Calculated properties

Crystal & System & Method & Remark & Result \\
\hline
Si dangling bond with C, C, N back bonds plus an extra F, near the interface of nitrided SiO2 and 4H-SiC(11-20) & site 0.7 Å into 4H-SiC from slab interface 2 & HISS & one site in one model; the site was built around H, so may be tight; a lower structure may be missing; not checked against measurements & passivation reaction energy referenced to F2 molecules, with the Fermi level at midgap of 4H-SiC (negative = exothermic) -5.97 eV; passivation ΔE (exothermic negative) for reaction with HF giving off 1/2 H2, Fermi level at gap center of 4H-SiC -2.93 eV \\
regular Ge-Ge bond with added 2 F near the interface of nitrided GeO2 on Ge(001) & 1.1 angstroms inside the germanium from interface 2 & r2SCAN & one site in one model; not checked against measurements & energy of passivation with F2 molecules as the source or sink of atoms (EF midway between the Ge VBM and CBM, negative if exothermic) -5.73 eV; passivation reaction energy (negative if exothermic) from 2 HF, releasing H2 (Fermi level at mid-gap of Ge) -0.09 eV \\
N vacancy with added F near the interface of SiO2 on the polar faces of GaN & 3.9 Å into the GaN from its (0001) gallium-face interface with SiO2 (interface 1) & HSE06 & one site in one model; not checked against measurements & passivation energy ΔE_pass w.r.t. molecular F2 at EF − E_VBM = Eg/2 in GaN (< 0 if exothermic) -4.30 eV; passivation reaction energy (negative if exothermic) from HF, releasing 1/2 H2, Fermi level at mid-gap of GaN -1.40 eV \\
V_O with added F near the a-ZrO2/a-Al2O3 interface & in the amorphous ZrO2, 1.8 Å away from interface 1 & HISS & one site in one model; a lower structure may be missing; not checked against measurements & passivation reaction energy at the midgap Fermi level of amorphous ZrO2, chemical potential set by F2 molecules (negative if exothermic) -3.75 eV; reaction energy for passivating the defect with HF and liberating 1/2 H2, Fermi level at the middle of the amorphous ZrO2 band gap (exothermic negative) -0.71 eV \\